Calculated properties

Calculations on Cu3Ni5 (R-3m) with EAM (force field) yield a lowest optical phonon at the zone centre (negative if imaginary) of 130.6 cm⁻¹.

Calculations on HfSSe5Sn2 (P3m1) with LDA (remark: doubtful: it includes the strain energy of another functional's geometry) yield a formation energy of -0.71 eV per atom.